Computed values

| crystal | case | method | remark | result |
|---|---|---|---|---|
| gaseous Ti(OEt)2 | name: diethoxotitanium | r2SCAN-D4//ωB97X-D3(BJ) | not checked against measurements | first vertical ionization energy 6.45 eV; IE_ad 6.16 eV; vertical electron affinity 0.28 eV; AEA 0.35 eV; VDE of the anion 0.36 eV |
| gaseous Si(OH)(OtBu)2 | name: bis(tert-butoxo)(hydroxo)silicon | B2GP-PLYP-D3(BJ)//ωB97X-D3(BJ) | not checked against measurements | first vertical ionization energy 7.18 eV; IE_ad 5.63 eV; vertical electron affinity 0.29 eV; AEA 1.20 eV; VDE of the anion 2.10 eV |
| gaseous ReO2Me | name: methyldioxorhenium | r2SCAN-D4//ωB97X-D3(BJ) | - | first vertical ionization energy 9.00 eV |
| gaseous WClBr2 | name: dibromochlorotungsten | B2GP-PLYP-D3(BJ)//ωB97X-D3(BJ) | not checked against measurements | first vertical ionization energy 8.09 eV; vertical electron affinity 1.46 eV; AEA 1.90 eV; VDE of the anion 2.53 eV |
| gaseous ZnEt(NEt2) | name: (diethylamido)(ethyl)zinc | ωB97M-V//ωB97X-D3(BJ) | not checked against measurements | first vertical ionization energy 7.34 eV; IE_ad 7.12 eV |
| gaseous TaCl3(NEtMe) | name: trichloro(ethylmethylamido)tantalum | PBE0-D3(BJ)//ωB97X-D3(BJ) | not checked against measurements | first vertical ionization energy 6.85 eV; IE_ad 6.33 eV; vertical electron affinity 0.59 eV |
| gaseous GeCl2Br | name: bromodichlorogermyl radical | B2GP-PLYP-D3(BJ)//ωB97X-D3(BJ) | not checked against measurements | first vertical ionization energy 9.37 eV; IE_ad 8.32 eV; vertical electron affinity 2.90 eV; AEA 3.80 eV; VDE of the anion 4.40 eV |
| gaseous Ru(EtCp)Me | name: (ethylcyclopentadienyl)(methyl)ruthenium | ωB97M-V//ωB97X-D3(BJ) | not checked against measurements | first vertical ionization energy 7.06 eV; IE_ad 6.75 eV; vertical electron affinity 0.07 eV |
| gaseous PtCl(CO)2 | name: dicarbonylchloroplatinum | CCSD(T)//ωB97X-D3(BJ) | not checked against measurements | first vertical ionization energy 8.67 eV; IE_ad 8.40 eV; vertical electron affinity 2.34 eV; AEA 3.14 eV; VDE of the anion 3.99 eV |
| gaseous ReI3 | name: rhenium triiodide | B2GP-PLYP-D3(BJ)//ωB97X-D3(BJ) | not checked against measurements | first vertical ionization energy 7.70 eV; IE_ad 7.39 eV; AEA 2.73 eV |
| gaseous Mo(O)H2 | name: dihydridooxomolybdenum | r2SCAN-D4//ωB97X-D3(BJ) | not checked against measurements | first vertical ionization energy 9.39 eV; IE_ad 8.31 eV; vertical electron affinity 1.21 eV |
| gaseous GaH(NH2) | name: amidohydridogallium | B2GP-PLYP-D3(BJ)//ωB97X-D3(BJ) | not checked against measurements | first vertical ionization energy 7.98 eV; IE_ad 6.75 eV; vertical electron affinity 0.69 eV; AEA 1.13 eV; VDE of the anion 1.47 eV |
| gaseous Si(OMe)3(O2CH) | name: (formato)trimethoxysilane | B2GP-PLYP-D3(BJ)//ωB97X-D3(BJ) | not checked against measurements | first vertical ionization energy 10.69 eV; IE_ad 9.70 eV |
| gaseous AlMe2(NHtBu) | name: (tert-butylamido)dimethylaluminium | PBE0-D3(BJ)//ωB97X-D3(BJ) | - | first vertical ionization energy 8.34 eV |
| gaseous TeMe(NHMe) | name: methyl(methylamido)tellurium | r2SCAN-D4//ωB97X-D3(BJ) | not checked against measurements | first vertical ionization energy 7.84 eV; IE_ad 7.14 eV |
| gaseous GeCpCl3 | name: trichloro(cyclopentadienyl)germane | PBE0-D3(BJ)//ωB97X-D3(BJ) | not checked against measurements | first vertical ionization energy 8.81 eV; IE_ad 8.43 eV; vertical electron affinity 0.45 eV; AEA 1.51 eV; VDE of the anion 3.11 eV |
| gaseous Zr(MeCp)2 | name: bis(methylcyclopentadienyl)zirconium | PBE0-D3(BJ)//ωB97X-D3(BJ) | not checked against measurements | first vertical ionization energy 5.16 eV; IE_ad 5.03 eV; vertical electron affinity 0.34 eV; AEA 0.42 eV; VDE of the anion 0.37 eV |
| gaseous SiI(OMe) | name: iodo(methoxo)silicon | B2GP-PLYP-D3(BJ)//ωB97X-D3(BJ) | not checked against measurements | first vertical ionization energy 8.92 eV; IE_ad 8.57 eV; vertical electron affinity 0.35 eV; AEA 0.78 eV; VDE of the anion 1.18 eV |
| gaseous Ni(MeCp) | name: (methylcyclopentadienyl)nickel | r2SCAN-D4//ωB97X-D3(BJ) | - | first vertical ionization energy 6.35 eV |
| gaseous Mo(NH2)2 | name: diamidomolybdenum | B2GP-PLYP-D3(BJ)//ωB97X-D3(BJ) | not checked against measurements | first vertical ionization energy 7.21 eV; IE_ad 6.80 eV |
| gaseous AlCl3(NHMe2) | name: trichloro(dimethylamine)aluminium | ωB97M-V//ωB97X-D3(BJ) | not checked against measurements | first vertical ionization energy 10.82 eV; first adiabatic ionization energy (cation fragmented but still loosely held together) 9.64 eV |
| gaseous GeHCl | name: chlorogermylene | ωB97M-V//ωB97X-D3(BJ) | - | first vertical ionization energy 9.64 eV |
| gaseous NbF2 | name: niobium difluoride | r2SCAN-D4//ωB97X-D3(BJ) | not checked against measurements | first vertical ionization energy 8.46 eV; IE_ad 8.28 eV; vertical electron affinity 0.69 eV; AEA 0.71 eV; VDE of the anion 0.75 eV |
| gaseous BH2(CF3) | name: (trifluoromethyl)borane | r2SCAN-D4//ωB97X-D3(BJ) | this method's mean absolute error is over its lab check's limit | first vertical ionization energy 12.39 eV |